With r²SCAN on HSE06 geometries, we obtain for In_Ga-Mn_Ga in wurtzite gallium mononitride (charge +1, spin 3/2, about C1 symmetry, nucleus: Ga with 4 N at 1.92 to 1.95 Å, 3.26 Å from the atom with the most spin) (remark: the isotropic part lacks core polarization; in a test radical the isotropic part was over 25% off the all-electron value) an isotropic ⁶⁹Ga hyperfine coupling a of 31.0 MHz and an axial ⁶⁹Ga hyperfine coupling b (A∥ = a + 2b) of 2.21 MHz.
With DD-PBE0 on HSE06 geometries, we obtain for Sn on Ga's site next to a vacancy of Ga in β-Ga2O3 in C2/m (charge -1, spin 1/2, on the Ga site with 4 O at a mean 1.84 Å and the Ga site with 4 O at a mean 1.84 Å, about Cs symmetry, nucleus: Ga with 4 O at 1.83 to 1.86 Å, 4.28 Å from the atom with the most spin) (remark: this charge is never the stable one; the isotropic part lacks core polarization) an isotropic ⁶⁹Ga hyperfine coupling a of -4.26 MHz and an axial ⁶⁹Ga hyperfine coupling b (A∥ = a + 2b) of 0.29 MHz.